Formula, Case, Method, Remark, Zero-point energy [eV]
gaseous CrO2(OH)(OtBu)⁺, "doublet, cation of: (tert-butoxo)(hydroxo)dioxochromium", ωB97X-D3(BJ), the ion is at best metastable, 3.964
gaseous La(allyl)3⁺, "doublet, cation of: tris(allyl)lanthanum", ωB97X-D3(BJ), -, 5.628